Relaxed structures from a DFT study of a regular Al-O bond near the interface of Al2O3 on In-terminated InP(001)

They can include metastable forms and reference structures, such as a clean host or a free molecule. Learned potentials proposed many of the starting structures, and made any amorphous part.

A reaction's end (Al58H4In56O98P48), relaxed in HSE06:
264
Lattice="11.8136 0 0 0 11.8136 0 0.3338 0.4991 31.6408" pbc="T T T"
In 6.423 5.719 0.005
In 0.51 0.123 0.073
In 8.971 3.066 0.147
O 7.865 10.809 0.104
In 2.741 3.323 0.232
In 11.478 6.32 0.163
In 6.07 0.025 0.437
In 8.922 9.223 0.913
In 2.933 9.089 0.98
P 4.513 4.752 1.554
P 7.413 1.774 1.696
P 10.284 4.656 1.687
P 1.538 1.715 1.816
P 1.352 7.421 1.835
P 7.311 7.483 1.767
P 10.637 10.779 1.858
P 4.541 10.636 2.035
In 5.901 3.277 3.138
In 8.968 0.317 3.202
In 11.822 3.208 3.176
In 3.06 6.084 3.21
In 8.849 6.099 3.249
In 0.049 9.12 3.312
In 2.976 0.341 3.379
In 5.977 8.997 3.36
P 4.539 1.792 4.732
P 10.37 1.79 4.736
P 1.541 4.637 4.673
P 7.382 4.65 4.727
P 10.36 7.596 4.704
P 7.499 10.584 4.672
P 4.42 7.596 4.769
P 1.551 10.575 4.781
In 6.004 0.245 6.159
In 11.847 0.271 6.181
In 3.008 3.211 6.202
In 8.889 3.223 6.216
In 0.077 6.146 6.152
In 5.951 6.145 6.212
In 8.929 9.108 6.189
In 3.008 9.117 6.256
P 1.531 1.729 7.661
P 7.44 1.722 7.679
P 4.474 4.684 7.682
P 10.402 4.699 7.653
P 1.515 7.626 7.676
P 7.434 7.646 7.659
P 4.513 10.61 7.664
P 10.391 10.594 7.661
In 3.014 0.261 9.137
In 8.931 0.257 9.147
In 5.962 3.212 9.141
In 11.874 3.217 9.131
In 3.013 6.17 9.144
In 8.935 6.184 9.126
In 5.966 9.123 9.145
In 11.857 9.119 9.14
P 10.413 1.739 10.613
P 4.476 1.752 10.611
P 1.532 4.704 10.606
P 7.453 4.707 10.59
P 4.494 7.635 10.617
P 10.405 7.637 10.627
P 1.516 10.607 10.604
P 7.445 10.598 10.608
In 5.987 0.296 12.061
In 11.88 0.271 12.118
In 3.004 3.24 12.079
In 8.943 3.248 12.059
In 5.998 6.176 12.096
In 11.898 6.17 12.111
In 2.969 9.096 12.052
In 8.911 9.114 12.078
P 4.46 10.607 13.444
P 7.474 1.783 13.523
P 10.356 10.605 13.549
P 1.518 1.812 13.582
P 4.521 4.675 13.554
P 10.417 4.688 13.571
P 7.483 7.63 13.584
P 1.527 7.665 13.606
In 3.06 0.299 14.924
In 5.977 9.211 14.911
In 8.9 0.293 15.023
In 6.028 3.235 15.042
In 3.058 6.156 15.009
In 11.78 3.192 15.126
In 9.051 6.213 15.094
In 11.727 9.071 15.064
P 1.404 10.772 16.33
P 4.614 7.652 16.394
P 7.27 10.776 16.433
P 4.698 1.521 16.485
P 1.618 4.634 16.488
P 7.599 4.634 16.537
P 10.39 1.63 16.621
P 10.536 7.525 16.691
In 2.946 9.153 17.405
In 8.782 9.088 17.482
In 3.011 2.886 17.666
H 5.504 3.909 17.769
In 6.307 6.388 17.884
O 4.864 4.587 18.011
In 8.849 2.966 18.133
In 0.281 0.398 18.154
O 1.497 7.93 18.323
O 7.255 8.092 18.547
In 6.047 12.085 18.451
In 1.158 5.945 18.576
O 1.434 1.988 18.79
O 7.711 1.402 19.142
O 2.637 10.122 19.291
O 8.58 10.194 19.334
H 3.757 3.122 19.362
H 9.536 3.956 19.361
O 3.129 5.899 19.678
Al 1.279 8.942 19.733
O 4.272 0.675 19.793
Al 4.516 4.816 19.785
O 5.598 10.244 19.777
O 5.907 5.937 19.947
Al 7.096 9.245 19.881
O 0.669 4.491 19.999
O 11.399 9.297 19.998
O 11.459 11.745 20.069
Al 1.065 2.805 20.293
Al 10.05 10.585 20.303
Al 3.924 10.817 20.311
O 11.806 6.928 20.711
Al 4.26 2.111 20.917
Al 7.891 1.362 20.951
O 11.34 2.391 21.042
O 6.156 2.128 21.132
O 2.266 8.295 21.075
Al 2.99 6.74 21.195
O 9.454 0.394 21.334
O 2.503 2.784 21.342
O 4.635 3.967 21.375
Al 0.352 5.438 21.443
O 7.088 8.205 21.371
Al 6.113 6.687 21.529
Al 10.947 8.289 21.505
O 9.529 9.479 21.587
O 8.455 3.001 21.701
Al 11.298 0.714 21.787
O 3.133 10.601 21.975
Al 6.664 3.609 22.111
O 4.452 6.846 22.146
O 7.236 11.911 22.143
Al 10.182 3.189 22.155
O 2.033 5.584 22.181
O 4.213 1.07 22.439
O 10.82 4.83 22.413
O 6.826 5.379 22.524
O 1.154 0.811 22.582
Al 2.955 4.022 22.601
O 9.812 7.341 22.628
Al 2.123 9.208 22.6
Al 8.415 8.519 22.653
O 0.313 9.034 22.682
Al 5.899 0.992 22.859
Al 8.884 11.478 23.012
Al 2.755 12.018 23.074
O 10.77 11.412 23.203
O 10.893 2.269 23.485
O 6.429 2.62 23.565
Al 10.161 5.984 23.66
O 1.522 3.669 23.781
O 4.111 4.666 23.81
O 2.821 8.051 23.772
O 8.474 9.93 23.834
Al 0.942 1.982 23.964
Al 3.746 6.496 23.953
O 7.537 7.653 24.002
Al 11.731 10.199 23.97
O 8.748 1.069 24.166
Al 7.141 5.963 24.227
O 1.774 10.321 24.212
O 8.84 5.153 24.445
O 2.694 1.179 24.578
O 11.647 6.31 24.595
O 6.098 12.2 24.612
Al 7.255 1.706 24.811
O 5.239 6.781 24.847
Al 1.102 5.051 24.874
Al 10.199 1.62 25.127
Al 2.356 8.936 25.23
Al 8.11 8.916 25.268
O 11.982 1.394 25.433
Al 4.949 4.523 25.375
O 6.692 4.716 25.405
O 2.568 5.871 25.354
O 10.956 9.541 25.404
O 6.301 9.53 25.577
O 9.392 7.559 25.732
Al 8.427 4.109 25.912
Al 11.308 7.737 25.86
O 10.128 3.305 26.001
Al 5.356 8.119 26.033
Al 3.622 1.365 26.079
O 4.528 2.939 26.128
Al 6.032 11.203 26.086
O 7.752 2.473 26.25
O 3.681 8.711 26.342
O 1.198 8.282 26.353
O 9.663 0.446 26.511
O 0.972 4.259 26.464
O 4.518 11.793 26.752
O 8.538 9.697 26.867
Al 10.216 10.498 26.876
Al 0.694 0.957 27.012
O 4.44 5.297 27.006
Al 2.563 5.052 27.143
O 11.041 6.527 27.199
Al 9.276 6.632 27.228
O 6.509 7.424 27.232
O 12.012 11.154 27.238
O 2.333 1.411 27.327
Al 11.347 3.572 27.257
O 8.579 5.044 27.439
O 6.886 12.063 27.427
Al 8.367 1.279 27.612
Al 2.551 8.063 27.734
Al 4.757 3.624 27.888
O 11.487 1.979 28.058
O 1.877 6.405 28.089
Al 7.617 8.85 28.235
Al 5.503 6.306 28.26
O 3.02 3.77 28.369
O 10.766 9.418 28.41
O 4.106 7.524 28.528
Al 5.341 12.154 28.544
O 4.838 2.057 28.625
O 6.101 4.611 28.641
Al 12.04 6.12 28.557
O 8.799 7.469 28.646
O 6.046 9.663 28.603
O 8.498 2.678 28.758
O 11.629 4.419 28.828
O 1.959 9.509 28.836
Al 0.366 10.353 28.77
Al 3.021 1.906 28.948
Al 7.827 4.253 28.915
O 9.172 12.137 29.063
O 3.649 11.931 29.34
Al 10.633 1.209 29.437
Al 5.131 8.536 29.549
Al 9.968 8.397 29.664
O 8.435 9.54 29.732
O 11.442 7.106 29.806
O 6.069 7.075 29.924
O 11.765 11.694 29.904
Al 2.985 10.484 29.955
Al 8.003 11.198 29.991
O 6.404 12.012 30.031
O 1.695 2.132 30.147
Al 0.538 3.483 30.183
O 8.077 4.831 30.622
O 10.872 2.486 30.729
O 4.133 9.353 30.694
H 4.238 3.037 30.841
O 1.262 4.727 31.195
O 10.341 8.449 31.412
O 2.09 10.821 31.419
